First-principles data

CsIn2VCl6 (P21/c) by r²SCAN+U+rVV10 => V local moment 1.81 Bohr magnetons
WMn2Pd9 intermetallic (P4/mmm) by r2SCAN => magnitude of the Mn spin magnetic moment with spin-orbit coupling 4.22 Bohr magnetons
TaV2Fe3 intermetallic (P4/mmm) by r2SCAN => bare conduction-electron plasma energy E_p 4.37 eV, lowest of the three principal unscreened plasma energies 3.09 eV, first (lowest) plasmon energy 16.65 eV, α_s (opaque sample) 40 %, luminous transmittance of a 10 nm thick film 24 %, width of the hyperbolic frequency range 0.00 eV
PuH2I3 (P-1) by r²SCAN+rVV10 => occupied I 5p band centre relative to the VBM -2.03 eV
As1 Te5 Zr4 (C2/m) by r²SCAN+rVV10 => imaginary part of the dielectric constant due to interband transitions at 3 eV 7.7, imaginary part of the dielectric constant due to interband transitions at 5 eV 9.3
Ca2Au4InGa3 (P-4m2) by r2SCAN => PDOS(E_F) of calcium 3d orbitals per eV per atom of Ca 0.40, PDOS(E_F) of gold 5d orbitals per eV per atom of Au 0.10, PDOS(E_F) of indium 5s orbitals per eV per atom of In 0.054, PDOS(E_F) of indium 5p orbitals per eV per atom of In 0.44, PDOS(E_F) of gallium 4s orbitals per eV per atom of Ga 0.057, PDOS(E_F) of gallium 4p orbitals per eV per atom of Ga 0.54
C3H6N7NaO2 (C2/c) by r²SCAN+rVV10 => E above hull 222 meV atom⁻¹, cohesive energy 4.41 eV atom⁻¹, density ρ 1.72 g cm⁻³
Ca2Ni2Sn intermetallic (Cmmm) by r2SCAN => magnitude of the Ni spin magnetic moment with spin-orbit coupling 0.36 Bohr magnetons
barium ruthenium oxide (Ba2Ru3O8) (C2/m) by r²SCAN shifted to the HSE06 gap => static refractive index n(0) 2.46, ε_∞ 6.07, refractive index n (λ = 589 nm) 2.97, static electronic birefringence 0.541, Δn at 589 nm 1.390, E_onset (direct absorption, α = 1/μm) 1.95 eV
Ca5Al5Bi intermetallic (P-6m2) by r2SCAN => average volume per atom 26 A^3/atom
BaAg2ZnIn intermetallic (Imm2) by r2SCAN => mean net atomic charge of Ba from Bader analysis 1.28 e, mean net atomic charge of Ag from Bader analysis -0.49 e, mean net atomic charge of Zn from Bader analysis -0.20 e, mean net atomic charge of In from Bader analysis -0.09 e
silver tungsten chloride (AgWCl6) (P-1) by r²SCAN+U+rVV10 => magnetisation μ_0M 0.062 T
Br2 Cl1 Cs1 Mn1 (P4/mmm) by r²SCAN+U+rVV10 => maximum sphere-projected spin moment 4.46 Bohr magnetons
Sc4TiCo5 intermetallic (P4/mmm) by r2SCAN => magnetic moment 0.2 μB/atom
Sc4Hf3TiN8 (R-3m) by r2SCAN => absorption cross section per unit volume of a small sphere in water from 400 to 700 nm 40 μm²/μm³, absorption cross section per unit volume of a small sphere in water from 700 to 1350 nm 5.3 μm²/μm³
Hf2Pt9In intermetallic (P4/mmm) by r2SCAN => ε_1 at 633 nm 19, optical dielectric constant (imaginary part, 633 nm) 40